First-principles data

HSE06@PBE run on W3MoO12 (I4mm), -0.8% uniaxial strain along [110] finished: calculated Eg = 1.99 eV
LDA run on AlHf2LiO6 (P4/mmm) finished: calculated Eg = 0.00 eV
r2SCAN run on CdO (P42/mnm) finished: calculated Eg = 0.17 eV; vs experimental value: CdO (phase not stated): optical gap 2.1 eV (table mostly from optical gaps)
vdW-DF-C09 run on Al3NiPtRh (P3m1) finished: calculated Eg = 0.00 eV